Calculated properties

Formula & Case & Theory & Remark & E_vac − E_F [eV] \\
\hline
Mo2Ta2Se3Te5 & 2D slab, keeping the Mo2V2Se3Te5 lattice & DFT (PBE) & doubtful & 4.57 \\
Hf2ZrSnSe8 & 2D slab & SCAN & - & 5.97 \\
NbSSe & 2D slab, biaxial strain ε_∥ = +3% & DFT (PBEsol) & doubtful & 5.93 \\
ZrMoSe2Te2 & sheet & DFT (PBEsol) & doubtful & 4.61 \\